Calculated properties

## BaSr$_2$In$_3$, (101)-oriented film, thickness ≈ 8 Å, indexed as {310} in the underlying cubic cell
DFT (PBEsol) results
remark: doubtful
work function φ: 3.0 eV

## Zn$_7$SSe$_6$ (Imm2), neutral Zn monovacancy (V$_\text{Zn}$) (site 2 of 4), 28-atom host supercell
SOGGA results
remark: doubtful
M$_{tot}$ per cell: 0.231 μB
maximum local spin moment: 0.070 μB